Computed values

Formula, System, Theory, Remark, Result
wurtzite-structure GaN containing 37.5 at.% magnesium and 12.5 at.% tungsten relative to total cations, "zero external stress, random alloy modelled by one Ga24Mg18W6N48 SQS, no domain walls", r2SCAN, "the same calculation in r2SCAN+rVV10 missed its lab check; the gap is narrow, which makes responses unsure", "piezoelectric charge coefficient (d33) 10.8 pm/V; piezoelectric charge coefficient (d31) -3.3 pm/V; piezoelectric charge coefficient (d15) -3.1 pm/V; d33,f of a substrate-clamped film along the c axis 7.81 pm/V"
amorphous InZnO_x (In/Zn = 1/1), "O atom (bonded to 3 In and 1 Zn; 2.62 Å from the defect) at interstitial H (charge -1; as H on metal; nearest metals Zn at 1.7 Å, In at 1.8 Å, Zn at 2.5 Å, In at 2.8 Å and Zn at 3.3 Å)", r2SCAN, such values missed their lab check; a learned potential made the glass; usually not the lowest form at this charge, ¹⁷O C_Q 1.33 MHz; electric field gradient asymmetry parameter 0.23
an isolated pair of neutral F and Na atoms, "lowest electronic state found, relative to the separate atoms", scalar-relativistic CCSD(T), not checked against measurements, pair interaction energy at an interatomic distance of 0.9 Å 41.73 eV; pair interaction energy at an interatomic distance of 1 Å 27.41 eV; pair interaction energy at an interatomic distance of 1.1 Å 16.19 eV; pair interaction energy at an interatomic distance of 1.2 Å 7.963 eV; pair interaction energy at an interatomic distance of 1.3 Å 2.654 eV; pair interaction energy at an interatomic distance of 1.4 Å -0.636 eV
the reaction Mo(C6H6)* + O* → Mo* + cyclo[CH(O)CHCHCHCHCH]* on Mo(110), -, optB88-vdW//rev-vdW-DF2, this method puts whole depositions too far uphill, "energy change of the surface reaction, each species adsorbed on its own 1.87 eV"
bare Ru(0001), "reaction SiMe3(NHSiMe3) → hmds* + H* (by N-H scission; SiMe3(NHSiMe3) = hexamethyldisilazane), 1.01 nm² cell", RPBE//r2SCAN+rVV10, not checked against measurements, "energy change from isolated reactants to adsorbed products, surface annealed 1.94 eV"
HfO2 in the monoclinic P21/c phase, "-2% biaxial strain relative to the polar phase's (011) plane, lowest-energy orientation for this phase", r2SCAN+rVV10, -, monoclinic β angle 96.7 degrees; average volume per cation 34.96 Å³; mean of the two in-plane normal stresses (positive in tension) 4.6 GPa
Ir–acac bond cleavage on Ir(111) (Ir(acac)(CO)* → Ir(CO)* + acac*), acac: acetylacetonate, r2SCAN+rVV10//rev-vdW-DF2, the same calculation in rev-vdW-DF2 missed its lab check; the saddle has no imaginary mode on a rigid slab, transition-state energy relative to the adsorbed reactant 0.64 eV
unpassivated clean GaN(11-20) surface, "reaction InCH3(g) → InCH3* (adsorption of a growth species), 1.14 nm² supercell", HSE06-D3(BJ)//r2SCAN+rVV10, not checked against measurements; includes a rearrangement of the surface, adsorption energy E_ads (negative if bound) -2.46 eV